According to r2SCAN, a neutral Cl vacancy (site 1 of 6) in FrBrCl3 (P1) (30-atom cell) has a net spin moment of the cell of 1 μB and a largest spin moment on one atom of 0.493 μB.
At the r2SCAN level, a neutral Ti monovacancy in orthorhombic CoTi (Pnma, orthorhombic) (32-atom cell) shows a density of states within about 0.4 eV of the Fermi level of 0.855 states/eV per atom.
According to PBEsol, the (110) orthorhombic Au$_2$La surface (Imma, orthorhombic) (9.8 Å film) has a surface energy of 1.11 J/m².
According to PBEsol, tetragonal LaBa$_8$ (I4/mmm, tetragonal) has an energy of formation of 0.08 eV per atom.
According to r2SCAN, the (110) orthorhombic Pd$_3$Ca$_2$ surface (Cmce, orthorhombic) (7.0 Å film) has a work function of 3.58 eV.
At the r2SCAN level, O substituting for N (next to 3 W and 3 Y) in YWN2 (Pnma) (1 in 16) shows a calculated gap between filled and empty levels of 0.000 eV.
According to PET-MAD-S 1.6 (machine-learned potential), a neutral Ba monovacancy (site 2 of 2) in rhombohedral AuBa$_2$Si (R3m, rhombohedral) (28-atom cell, from the pure elements) has a defect formation energy of 2.21 eV.
According to HSE06, the (001) surface of In2ZrCl6 (C2/m) (17.2 Å film) has a calculated smallest direct gap of 3.677 eV.
At the r2SCAN level, a neutral Sb monovacancy (site 2 of 5) in monoclinic GaIn$_5$PSb$_5$ (Cm, monoclinic) (36-atom cell, from the pure elements) (remark: doubtful) shows a defect formation energy of 2.27 eV.
At the PBEsol level, a neutral Se interstitial in Zn6S5Se (C222) (24-atom cell, from the pure elements) shows a defect formation energy of 2.72 eV.
According to N12, a (11$\bar{2}$0) thin film of Ni$_2$Pt$_2$CoSi$_4$ (about 8 Å thick, with Ir for the outermost Co) has a work function of 4.73 eV.
At the EAM (force field) level, the (0001) rhombohedral Mo$_4$Ti surface (R$\bar{3}$m, rhombohedral) (9.1 Å film) shows a surface energy of 2.76 J/m².